{"compound": "stack of MoS2, MoS2 and WS2 (bottom to top) in AbA BcB CbC stacking", "system": "sites lettered from the bottom, anions in capitals, strained to a common lattice", "method": "optB86b-vdW", "remark": "not checked against measurements; this method probably binds layers somewhat too strongly", "E_b per interface [meV/Å²]": 25.27}
{"compound": "monolayer BN on a polar monolayer of CuInP2Se6", "system": "√7×√7 on 1×1 cells, rotated by 19°, the polar layer strained to fit, the polar layer's dipole away from BN, which lies on its side without the Cu", "method": "optB86b-vdW", "remark": "not checked against measurements; sensitive to the choice of valence shells", "interlayer binding energy [meV/Å²]": 18.24, "vdW gap d_vdW (atomic plane to atomic plane) [Å]": 3.440}
{"compound": "antiparallel bilayer of GaSe-type AlSe on GaSe sliding from AbbA BaaB to AbbA CbbC stacking", "system": "sites lettered from the bottom, anions in capitals, strained to a common lattice", "method": "rev-vdW-DF2", "remark": "not checked against measurements; sensitive to the choice of valence shells", "interlayer binding energy (in AbbA CbbC stacking) [meV/Å²]": 15.81, "activation energy for sliding out of the AbbA CbbC stacking [meV per unit cell]": 14.03, "sliding barrier per area (out of AbbA CbbC stacking) [meV/Å²]": 1.140, "ΔE_s per unit cell, starting from AbbA BaaB stacking [meV per unit cell]": 12.80, "peak interlayer shear stress (out of AbbA CbbC stacking) [MPa]": 269}
{"compound": "PtSSe (Se-Pt-S from the bottom) on PtSe2 bilayer sliding from AbC AcB to AbC BaC stacking", "system": "sites lettered from the bottom, anions in capitals, strained to a common lattice", "method": "DFT (LDA)", "remark": "not checked against measurements; the LDA lacks long-range dispersion", "binding energy between the layers in the AbC BaC stacking [meV/Å²]": 16.04}
{"compound": "antiparallel bilayer of CdI2-type ZnBr2 on SnS2 sliding from AbC AcB to AbC BaC stacking", "system": "sites lettered from the bottom, anions in capitals, strained to a common lattice", "method": "optB86b-vdW", "remark": "not checked against measurements; sensitive to the choice of valence shells", "binding energy between the layers in the AbC AcB stacking [meV/Å²]": 18.16, "sliding barrier out of AbC AcB stacking [meV per unit cell]": 14.59, "areal sliding energy barrier out of AbC AcB stacking [meV/Å²]": 1.235, "sliding barrier out of AbC BaC stacking [meV per unit cell]": 12.87, "interlayer shear strength τ_s out of AbC AcB stacking [MPa]": 287}
{"compound": "6-layer stack of BN in Ab Bc Ca Bc Ca Bc stacking", "system": "sites lettered from the bottom, anions in capitals", "method": "rev-vdW-DF2", "remark": "not checked against measurements; this method probably binds layers somewhat too strongly", "E_b per interface [meV/Å²]": 21.42}
{"compound": "van der Waals bilayer of monolayer GaSe-type AlSe on polar monolayer α-In2Se3-type Ga2Se3", "system": "1×1 on 1×1 cells, the polar layer strained to fit, the polar layer's dipole away from GaSe-type AlSe, which lies on its sixfold side", "method": "rev-vdW-DF2", "remark": "not checked against measurements; sensitive to the choice of valence shells", "interlayer binding energy [meV/Å²]": 17.15, "vdW gap d_vdW (atomic plane to atomic plane) [Å]": 3.170}
{"compound": "heterostructure of monolayer InSe on polar monolayer α-In2Se3", "system": "1×1 on 1×1 cells, the polar layer strained to fit, the polar layer's dipole away from InSe, which lies on its sixfold side", "method": "optB86b-vdW", "remark": "not checked against measurements; sensitive to the choice of valence shells", "interlayer binding energy [meV/Å²]": 20.06, "vdW gap d_vdW (atomic plane to atomic plane) [Å]": 2.920}
{"compound": "van der Waals heterobilayer of CdCl2 on GaSe, antiparallel, sliding AbbA BaC → AbbA CbA", "system": "sites lettered from the bottom, anions in capitals, strained to a common lattice", "method": "rev-vdW-DF2", "remark": "not checked against measurements; sensitive to the choice of valence shells", "interlayer binding energy (in AbbA CbA stacking) [meV/Å²]": 13.49, "sliding energy barrier out of the AbbA CbA stacking [meV per unit cell]": 13.61, "sliding barrier per area (out of AbbA CbA stacking) [meV/Å²]": 1.090, "E_b for sliding from AbbA BaC stacking [meV per unit cell]": 12.10, "peak interlayer shear stress (out of AbbA CbA stacking) [MPa]": 250}